With r²SCAN with semicore states, we obtain for a Ga atom (bonded to 4 O at 1.83 to 1.86 Å) in melt-quenched amorphous InGaZnO4 (quench rate 3 K/ps) (quenched sample no. 5, free of defects) (remark: such values missed their lab check; a learned potential made the glass; the sign means little, as η is near 1) a ⁷¹Ga quadrupolar coupling constant C_Q of 11.5 MHz.